Compound & Space group & Case & Theory & Remark & Result \\
\hline
B-Ta$_2$O$_5$ & - & P interstitial (P$_\text{i}$), at the chemical-potential limit giving the lowest formation energy, Δμ(P) = -0.21 eV (elemental reference) & r2SCAN with HSE06 band edges & a lower state may be missing; not checked against measurements & defect formation energy of the +3 charge state for E$_F$ at the valence band edge -7.49 eV; defect formation energy of the +1 charge state for E$_F$ at the valence band edge 1.00 eV; defect formation energy of the 0 charge state for E$_F$ at the valence band edge 4.90 eV; defect formation energy of the -1 charge state for E$_F$ at the valence band edge 8.27 eV; defect formation energy of the -3 charge state for E$_F$ at the valence band edge 17.35 eV \\
Si2ON2 & Cmc21 & Sb on Si's site, with the pure elements as reservoirs & DFT-HSE06 & an unsure finite-size correction; not checked against measurements & defect formation energy of the -5 charge state for E$_F$ at the valence band edge 34.48 eV \\
zincblende SiC & - & Zr on the C site (ZrC), under the most favourable growth conditions for the dopant, Δμ_Zr = -1.96 eV and Δμ_C = -0.58 eV relative to the elemental phases & r2SCAN with HSE06 band edges & not converged with the cell's size; an unsure finite-size correction; not checked against measurements & defect formation energy of the +4 charge state for E$_F$ at the valence band edge 6.65 eV; defect formation energy of the +3 charge state for E$_F$ at the valence band edge 6.82 eV \\
corundum-type Ga$_2$O$_3$ & - & As on the O site (AsO), under the most favourable growth conditions for the dopant, Δμ_As = 0 eV and Δμ_O = -2.85 eV relative to the elemental phases & r2SCAN with HSE06 band edges & an unsure finite-size correction; not checked against measurements & defect formation energy of the +7 charge state for E$_F$ at the valence band edge -7.70 eV; defect formation energy of the +5 charge state for E$_F$ at the valence band edge -8.34 eV; defect formation energy of the +4 charge state for E$_F$ at the valence band edge -5.98 eV; defect formation energy of the +3 charge state for E$_F$ at the valence band edge -3.32 eV; formation energy for E$_F$ in the middle of the band gap 3.26 eV \\
rutile GeO$_2$ & P4$_2$/mnm & Ru interstitial (Ru$_\text{i}$), at the chemical-potential limit giving the lowest formation energy, Δμ(Ru) = 0 eV (elemental reference) & r2SCAN with HSE06 band edges & a lower state may be missing; not checked against measurements & defect formation energy of the +2 charge state for E$_F$ at the valence band edge 0.60 eV; formation energy for E$_F$ in the middle of the band gap 4.35 eV \\
yttrium aluminum garnet (Y$_3$Al$_5$O$_{12}$) & - & B interstitial (B$_\text{i}$), at the chemical-potential limit giving the lowest formation energy, Δμ(B) = -0.09 eV (elemental reference) & r2SCAN with HSE06 band edges & a lower state may be missing; an unsure finite-size correction; not checked against measurements & defect formation energy of the +3 charge state for E$_F$ at the valence band edge -8.08 eV; formation energy for E$_F$ in the middle of the band gap 1.30 eV \\
anosovite-type Ta$_3$N$_5$ & - & Ru on the Ta site (RuTa), occupying 8f with 6 N neighbours averaging 2.09 Å, Ru at 0 eV and Ta at -1.68 eV relative to the elemental phases & r2SCAN with HSE06 band edges & not checked against measurements & defect formation energy of the -3 charge state for E$_F$ at the valence band edge 9.48 eV; formation energy for E$_F$ in the middle of the band gap 4.35 eV \\
diamond (C) & - & Mn on C's site, in the growth that favours it most, with chemical potentials relative to the elements of -0.31 eV for Mn and 0.12 eV for C & r2SCAN with HSE06 band edges & not converged with the cell's size; not checked against measurements & defect formation energy of the +1 charge state for E$_F$ at the valence band edge 5.88 eV; defect formation energy of the 0 charge state for E$_F$ at the valence band edge 7.47 eV; defect formation energy of the -1 charge state for E$_F$ at the valence band edge 10.60 eV; defect formation energy of the -2 charge state for E$_F$ at the valence band edge 16.74 eV; formation energy for E$_F$ in the middle of the band gap 7.47 eV \\
2H-MoS$_2$ & - & Gd on the Mo site (GdMo), under the most favourable growth conditions for the dopant, Δμ_Gd = -6.14 eV and Δμ_Mo = -2.97 eV relative to the elemental phases & r2SCAN+rVV10 with HSE06 band edges & the guest's 4f shell is frozen; not checked against measurements & defect formation energy of the 0 charge state for E$_F$ at the valence band edge 4.28 eV; defect formation energy of the -2 charge state for E$_F$ at the valence band edge 5.35 eV; defect formation energy of the -3 charge state for E$_F$ at the valence band edge 6.76 eV \\
tetragonal BaTiO$_3$ & - & Zr on the Ba site (ZrBa), under the most favourable growth conditions for the dopant, Δμ_Zr = -2.26 eV and Δμ_Ba = -2.25 eV relative to the elemental phases & r2SCAN with HSE06 band edges + a hydrogenic model with r2SCAN's band mass & the perfect host is probably unstable at 0 K; not checked against measurements & defect formation energy of the +1 charge state for E$_F$ at the valence band edge -1.67 eV; defect formation energy of the 0 charge state for E$_F$ at the valence band edge 1.63 eV \\
HfSiO$_4$ & I4$_1$/amd & H on the O site (HO), under the most favourable growth conditions for the dopant, Δμ_H = -0.71 eV and Δμ_O = -4.65 eV relative to the elemental phases & r2SCAN with HSE06 band edges & not checked against measurements & defect formation energy of the +1 charge state for E$_F$ at the valence band edge -2.54 eV; defect formation energy of the 0 charge state for E$_F$ at the valence band edge 3.36 eV; defect formation energy of the -1 charge state for E$_F$ at the valence band edge 8.55 eV; formation energy for E$_F$ in the middle of the band gap 1.08 eV \\
α-Si$_3$N$_4$ & - & Au interstitial (Au$_\text{i}$), at the chemical-potential limit giving the lowest formation energy, Δμ(Au) = 0 eV (elemental reference) & r2SCAN with HSE06 band edges & a lower state may be missing; an unsure finite-size correction; not checked against measurements & defect formation energy of the -4 charge state for E$_F$ at the valence band edge 26.43 eV; defect formation energy of the -5 charge state for E$_F$ at the valence band edge 32.38 eV \\
GeSi3 & P-4m2 & Fe on Ge's site, an ordered alloy, in the growth that favours it most, with chemical potentials relative to the elements of -0.84 eV for Fe and 0 eV for Ge & r2SCAN with HSE06 band edges & not checked against measurements & defect formation energy of the 0 charge state for E$_F$ at the valence band edge 3.28 eV; defect formation energy of the -1 charge state for E$_F$ at the valence band edge 3.98 eV; defect formation energy of the -2 charge state for E$_F$ at the valence band edge 5.15 eV; formation energy for E$_F$ in the middle of the band gap 3.28 eV \\
zincblende AlP & F$\bar{4}$3m & Mg interstitial (Mg$_\text{i}$), at the chemical-potential limit giving the lowest formation energy, Δμ(Mg) = -0.38 eV (elemental reference) & r2SCAN with HSE06 band edges & a lower state may be missing; not checked against measurements & defect formation energy of the +2 charge state for E$_F$ at the valence band edge -0.93 eV; formation energy for E$_F$ in the middle of the band gap 1.36 eV \\
tungstenite (WS$_2$) & P6$_3$/mmc & K interstitial (K$_\text{i}$), at the chemical-potential limit giving the lowest formation energy, Δμ(K) = -1.25 eV (elemental reference) & r2SCAN+rVV10 with HSE06 band edges & a lower state may be missing; not converged with the cell's size; not checked against measurements & defect formation energy of the +1 charge state for E$_F$ at the valence band edge 1.64 eV; formation energy for E$_F$ in the middle of the band gap 2.42 eV \\
monoclinic HfO2 & P21/c & Zr on Hf's site, in the growth that favours it most, with chemical potentials relative to the elements of -0.41 eV for Zr and -0.57 eV for Hf & r2SCAN with HSE06 band edges & not checked against measurements & defect formation energy of the 0 charge state for E$_F$ at the valence band edge 0.01 eV; defect formation energy of the -1 charge state for E$_F$ at the valence band edge 5.39 eV; defect formation energy of the -2 charge state for E$_F$ at the valence band edge 11.02 eV; formation energy for E$_F$ in the middle of the band gap 0.01 eV \\
romarchite (SnO) & - & Al interstitial (Al$_\text{i}$), at the chemical-potential limit giving the lowest formation energy, Δμ(Al) = -4.02 eV (elemental reference) & r2SCAN+rVV10 with HSE06 band edges & an unsure finite-size correction; a lower state may be missing; the defect may not keep this charge in a larger cell; not checked against measurements & defect formation energy of the +2 charge state for E$_F$ at the valence band edge 4.49 eV \\
AlN & - & Sc on the Al site (ScAl), under the most favourable growth conditions for the dopant, Δμ_Sc = -1.31 eV and Δμ_Al = -0.21 eV relative to the elemental phases & r2SCAN with HSE06 band edges + a polaron self-interaction correction & not checked against measurements & defect formation energy of the +1 charge state for E$_F$ at the valence band edge 1.11 eV \\
ZnInGaO$_4$ & R3m & Ba on the Zn site (BaZn), under the most favourable growth conditions for the dopant, Δμ_Ba = -5.24 eV and Δμ_Zn = -2.18 eV relative to the elemental phases & r2SCAN with HSE06 band edges + a polaron self-interaction correction & not checked against measurements & defect formation energy of the +1 charge state for E$_F$ at the valence band edge 2.13 eV \\
anatase TiO$_2$ & I4$_1$/amd & Pd interstitial (Pd$_\text{i}$), at the chemical-potential limit giving the lowest formation energy, Δμ(Pd) = 0 eV (elemental reference) & r2SCAN with HSE06 band edges & a lower state may be missing; an unsure finite-size correction; not checked against measurements & defect formation energy of the +4 charge state for E$_F$ at the valence band edge -5.89 eV \\
ferroelectric LiTaO$_3$ & R3c & P interstitial (P$_\text{i}$), chemical potentials referenced to the elemental phases & DFT-HSE06 & a lower state may be missing; not checked against measurements & defect formation energy of the +3 charge state for E$_F$ at the valence band edge -7.96 eV; defect formation energy of the -1 charge state for E$_F$ at the valence band edge 9.31 eV; defect formation energy of the -3 charge state for E$_F$ at the valence band edge 18.74 eV \\
monoclinic ZrO$_2$ & P2$_1$/c & Mg on the Zr site (MgZr), under the most favourable growth conditions for the dopant, Δμ_Mg = -4.85 eV and Δμ_Zr = -9.04 eV relative to the elemental phases & r2SCAN with HSE06 band edges & not checked against measurements & defect formation energy of the 0 charge state for E$_F$ at the valence band edge 3.22 eV; defect formation energy of the -2 charge state for E$_F$ at the valence band edge 5.73 eV; formation energy for E$_F$ in the middle of the band gap 0.52 eV \\
HfZrO$_4$ & P2$_1$ & B on the O site (BO), ordered alloy, Wyckoff position 2a, neighbors: 2 Zr + 1 Hf + 1 O, mean distance 2.21 Å, optimal growth conditions for incorporation on this site, element-referenced chemical potentials B: -0.18 eV, O: -4.2 eV & r2SCAN with HSE06 band edges & not checked against measurements & defect formation energy of the -3 charge state for E$_F$ at the valence band edge 18.08 eV \\
bixbyite In$_2$O$_3$ & - & Rh on the In site (RhIn), at the 8a Wyckoff position, CN = 6 (O), d$_{avg}$ = 2.18 Å, growth conditions most favourable for incorporation, Δμ(Rh) = -0.32 eV, Δμ(In) = -2.71 eV, zero = pure element & r2SCAN with HSE06 band edges & not checked against measurements & defect formation energy of the +3 charge state for E$_F$ at the valence band edge -2.80 eV; defect formation energy of the +2 charge state for E$_F$ at the valence band edge -2.48 eV; defect formation energy of the +1 charge state for E$_F$ at the valence band edge -1.62 eV; defect formation energy of the 0 charge state for E$_F$ at the valence band edge 0.05 eV; formation energy for E$_F$ in the middle of the band gap -0.32 eV \\